Simulation summary

compound, system, method, remark, result
α-calcium fluoride, interstitial tungsten, G0W0 from r2SCAN + r2SCAN relaxation energies, "a lower state may be missing; spin-orbit coupling matters here, and is left out; less sure for a partly filled d or f shell; the host's gap may be too narrow; not converged with the cell's size; not checked against measurements", E(+/0) - E_VBM 9.04 eV
gaseous FeCp(CO)⁺, "quintet, cation of: carbonyl(cyclopentadienyl)iron", ωB97M-V//ωB97X-D3(BJ), a ground state's spin is unsure, "triplet–quintet electronic energy gap, E(triplet) − E(quintet) 0.21 eV"
non-crystalline InGaZnO4, "Zn atom (bonded to 4 O; to 5 O without the defect; 3.74 Å from the defect) at an O vacancy holding one H (charge -1; as H on metal; the missing O was bonded to 2 In, 1 Ga and 1 Zn; nearest metals In at 1.6 Å, In at 2.0 Å, Zn at 2.2 Å, Ga at 3.3 Å and Ga at 3.4 Å)", HSE06 on r2SCAN geometries, "such values missed their lab check; a learned potential made the glass; metals trap two of the electrons, and in HSE06 such forms are almost never as stable as charge +1; the sign means little, as η is near 1", C_Q(⁶⁷Zn) 18.3 MHz
HfF4(100) slab, "reaction Hf* + 4 F* + 2 H2(g) → Hf vacancy + HfH2F2(g) + 2 HF(g) at a top Hf atom (originally bonded to 6 F), surface unit cell of 1.52 nm²", ωB97M-V//r2SCAN+rVV10, r2SCAN+rVV10 missed its lab check on which materials etch, ΔE_rxn per atom removed (overall reaction) 7.88 eV